r2SCAN run on rock-salt AlN, -3% equibiaxial strain in (110), other strain components zero finished: mean nearest-neighbour (NN) spacing = 1.956 Å, minimum distance from Al to its nearest neighbors = 1.956 Å, first-shell Al bond distance (max.) = 1.987 Å
r2SCAN run on Ti2Zr4B3C [C2], at the lattice parameters of Hf2Zr4B3C finished: mean nearest-neighbour (NN) spacing = 2.319 Å, Ti-site bond length averaged over the 4 nearest neighbours = 2.316 Å
r2SCAN run on rhombohedral Al4C3 [R-3m], -3% biaxial strain in the (10-10) plane, other dimensions held finished: mean nearest-neighbour (NN) spacing = 1.917 Å, minimum distance from C to its nearest neighbors = 1.867 Å, first-shell C bond distance (max.) = 2.160 Å
r2SCAN run on LaCuSb [P63mc], at the lattice parameters of LaPtSb finished: mean nearest-neighbour (NN) spacing = 2.888 Å, Cu-site bond length averaged over the 3 nearest neighbours = 2.642 Å
r2SCAN run on Mn2PtGe [P4/mmm], -3.6% [100] uniaxial strain, lateral dimensions fixed finished: mean nearest-neighbour (NN) spacing = 2.705 Å, minimum distance from Mn to its nearest neighbors = 2.705 Å, first-shell Mn bond distance (max.) = 2.755 Å
r2SCAN run on V2TaSn [Cmcm], -2.25% equibiaxial strain in (001), other strain components zero finished: mean nearest-neighbour (NN) spacing = 2.628 Å, minimum distance from Ta to its nearest neighbors = 2.603 Å, first-shell Ta bond distance (max.) = 3.316 Å
r2SCAN run on Ti4PdAg3 [P4/mmm], on the lattice of Sc4PdAg3 finished: mean nearest-neighbour (NN) spacing = 2.910 Å, mean first-shell distance at the Ti site = 3.045 Å
r2SCAN run on Rb2Cd2SnTe4 [C2/m], at the lattice parameters of Cs2Cd2SnTe4 finished: mean nearest-neighbour (NN) spacing = 3.104 Å, Rb-site bond length averaged over the 14 nearest neighbours = 4.220 Å
r2SCAN run on ferroelectric LiNbO3, +3.6% [0001]/[1-100] shear strain finished: mean nearest-neighbour (NN) spacing = 1.901 Å, minimum distance from Nb to its nearest neighbors = 1.855 Å, first-shell Nb bond distance (max.) = 2.209 Å
HSE06 run on Sr2YNbO6 [C2/m], at the lattice parameters of Sr2ScNbO6 finished: mean nearest-neighbour (NN) spacing = 2.066 Å, Y-site bond length averaged over the 6 nearest neighbours = 2.174 Å
r2SCAN run on FeN4 [P-1], -3% biaxial strain in the (001) plane, other dimensions held finished: mean nearest-neighbour (NN) spacing = 1.427 Å, minimum distance from N to its nearest neighbors = 1.308 Å, first-shell N bond distance (max.) = 1.472 Å
r2SCAN run on KGeAs [P63mc], at the lattice parameters of KGeP finished: mean nearest-neighbour (NN) spacing = 2.738 Å, As-site bond length averaged over the 3 nearest neighbours = 2.483 Å
r2SCAN run on In3S2 [R-3m], on the lattice of Sc3S2 finished: mean nearest-neighbour (NN) spacing = 2.645 Å, mean first-shell distance at the In site = 2.672 Å
r2SCAN run on Mg4CuGa [I422], +3% biaxial strain in the (100) plane, other dimensions held finished: mean nearest-neighbour (NN) spacing = 2.777 Å, minimum distance from Cu to its nearest neighbors = 2.664 Å, first-shell Cu bond distance (max.) = 2.845 Å
r2SCAN run on RbIBr2 [P63/mmc], at the lattice parameters of KIBr2 finished: mean nearest-neighbour (NN) spacing = 2.860 Å, Rb-site bond length averaged over the 6 nearest neighbours = 3.331 Å
r2SCAN run on rock-salt HfN, +1.8% [110]/[001] shear strain finished: mean nearest-neighbour (NN) spacing = 2.263 Å, minimum distance from Hf to its nearest neighbors = 2.263 Å, first-shell Hf bond distance (max.) = 2.263 Å
r2SCAN+rVV10 run on GeClI [Pnma], on the lattice of SnClI finished: mean nearest-neighbour (NN) spacing = 2.504 Å, mean first-shell distance at the Ge site = 2.311 Å
PBEsol run on Si3C [P-4m2], +1.6% equibiaxial strain in (001), other strain components zero finished: mean nearest-neighbour (NN) spacing = 2.075 Å, minimum distance from Si to its nearest neighbors = 2.003 Å, first-shell Si bond distance (max.) = 2.289 Å
r2SCAN run on VPtGa [F-43m], at the lattice parameters of TaPtGa finished: mean nearest-neighbour (NN) spacing = 2.607 Å, V-site bond length averaged over the 4 nearest neighbours = 2.607 Å
PBEsol run on BaSrIr4Ge4 [Cmmm], at the lattice parameters of SrCaIr4Ge4 finished: mean nearest-neighbour (NN) spacing = 2.597 Å, Ba-site bond length averaged over the 16 nearest neighbours = 3.292 Å
r2SCAN+rVV10 run on Zn4Se3Te [Pmm2], +5.4% shear strain between [100] and [001] finished: mean nearest-neighbour (NN) spacing = 2.525 Å, minimum distance from Te to its nearest neighbors = 2.653 Å, first-shell Te bond distance (max.) = 2.685 Å
HSE06 run on Rb2AsAgCl6 [Fm-3m], at the lattice parameters of Rb2ScAgCl6 finished: mean nearest-neighbour (NN) spacing = 2.757 Å, As-site bond length averaged over the 6 nearest neighbours = 2.493 Å
HSE06 run on Pb6S3SeTe2 [C2/m], +1.8% [010]/[100] shear strain finished: mean nearest-neighbour (NN) spacing = 3.013 Å, minimum distance from Te to its nearest neighbors = 3.175 Å, first-shell Te bond distance (max.) = 3.253 Å
r2SCAN run on zinc-blende InP, +2.4% [110] uniaxial strain, lateral dimensions fixed finished: mean nearest-neighbour (NN) spacing = 2.570 Å, minimum distance from In to its nearest neighbors = 2.570 Å, first-shell In bond distance (max.) = 2.587 Å